Computed values

1. Li₂HgNiF₆ (P2₁/c, No. 14): r2SCAN+U n-type DOS effective mass 0.70 m_e, 300 K effective density of conduction-band states NC 1.5e+19 per cm³, energy offset of the next same-spin conduction band 1.02 eV, mh 2.7 m_e, hole DOS mass mdh 3.5 m_e, effective valence band density of states (300 K) 1.7e+20 per cm³
2. Na₂LaNdSe₄ (P2/m, No. 10): r2SCAN+rVV10 shifted to the HSE06 gap long-wavelength refractive index 2.38, electronic dielectric constant 5.66, refractive index n (λ = 589 nm) 2.56, birefringence in the long-wavelength limit 0.132, birefringence Δn at 589 nm 0.173, direct absorption onset at α = 1 μm⁻¹ 3.24 eV
3. Ba₂MgPt₂In₃ (Cm, No. 8): r²SCAN second-order elastic constant C44 44.1 GPa, second-order elastic constant C55 23.8 GPa, second-order elastic constant C66 23.7 GPa, second-order elastic constant C15 0.6 GPa, second-order elastic constant C25 -1.9 GPa, second-order elastic constant C35 -0.4 GPa
4. Ca₅Ag₂Au (I4/mcm, No. 140): r²SCAN luminous transmittance of a 10 nm thick film 49 %, width of the hyperbolic region 0.00 eV, average interband ε₂ between 800 and 2500 nm 37
5. Sr₂BiScO₆ (R-3, No. 148): r²SCAN mean Sr Bader volume 16.6 Å³, mean Bi Bader volume 11.9 Å³, mean Sc Bader volume 8.2 Å³, mean O Bader volume 14.2 Å³
6. Ba₂Cu₃CmO₆ (P4/mmm, No. 123): r2SCAN+U mean Bader charge on barium atoms 1.54 e, mean Bader charge on copper atoms 0.86 e, average QTAIM charge on Cm 2.10 e, mean Bader charge on oxygen atoms -1.29 e
7. Nb₂CoAs (P2₁/m, No. 11): r²SCAN slope of ln(magnetic moment) vs. ln(volume) 3.64, bulk modulus B 189 GPa
8. Zr3Co2Si7 (P2/m): r²SCAN width of the hyperbolic region 0.00 eV, average interband ε₂ between 800 and 2500 nm 46
9. La₂BeSiN (P2₁/m, No. 11): r²SCAN CIELAB lightness 68, color coordinate a* 0.00, b* 8, chroma C* 8
10. SrGe(AsO₄)₂ (C2/m, No. 12): r²SCAN Ge 4s orbital occupancy per atom 0.6, occupied Ge 4s band center relative to the valence band maximum -8.72 eV, Ge 4p orbital occupancy per atom 1.0, occupied Ge 4p band center relative to the valence band maximum -5.70 eV, As 4s orbital occupancy per atom 0.5, occupied As 4s band center relative to the valence band maximum -8.66 eV
11. LaYIr4Si4 (P4/mmm): r²SCAN ħω_p 4.00 eV, rms electron group velocity at EF 5.62 ×10⁵ m/s, λ × ρ0 19.9 ×10⁻¹⁶ Ω m², minimum plasma frequency 3.51 eV, highest plasma frequency ωp in any direction 4.82 eV, product of resistivity and electron mean free path along the most favourable axis 15.7 ×10⁻¹⁶ Ω m²
12. YCd3 (Fm-3m): r²SCAN ħω_p (intraband, unscreened) 5.39 eV, lowest plasmon energy 9.46 eV, plasmonic figure of merit −ε′/ε″ at 633 nm 0.15, solar absorptance of an opaque sample 41 %, luminous transmittance of a 10 nm thick film 18 %, average interband ε₂ between 800 and 2500 nm 13
13. ScRhPdZn (F-43m, No. 216): r²SCAN optical absorption per unit volume of a small spherical particle in water between 400 and 700 nm 20 μm²/μm³, optical absorption per unit volume of a small spherical particle in water between 700 and 1350 nm 5.3 μm²/μm³
14. SrLaSi₄N₇ (P6₃mc, No. 186): r²SCAN Si–N nearest-neighbor distance 1.70 Å, La–N nearest-neighbor distance 2.43 Å, Sr–N nearest-neighbor distance 2.92 Å
15. CrMnRu₂ (Amm2, No. 38): r²SCAN Cr 3d orbital occupancy per atom 5.0, centroid of the occupied Cr 3d PDOS (EF = 0) -2.27 eV, Mn 3d orbital occupancy per atom 5.6, centroid of the occupied Mn 3d PDOS (EF = 0) -2.90 eV, Ru 4d orbital occupancy per atom 7.3, centroid of the occupied Ru 4d PDOS (EF = 0) -2.84 eV
16. Sr₃Mg₇Ag₂ (R-3m, No. 166): r²SCAN mean Sr Bader volume 24.0 Å³, mean Mg Bader volume 23.3 Å³, mean Ag Bader volume 49.7 Å³